Calculated properties

We ran r2SCAN+U+rVV10 on Cl$_{5}$MnSrTl [C2/c] and found that its number of 6s electrons per thallium atom in filled states is 2.0, its occupied Tl 6s band center relative to the valence band maximum is -2.81 eV, its number of 6p electrons per thallium atom in filled states is 0.7, its number of 3d electrons per manganese atom in filled states is 5.2, its occupied Mn 3d band center relative to the valence band maximum is -2.40 eV and its number of 3p electrons per chlorine atom in filled states is 5.7.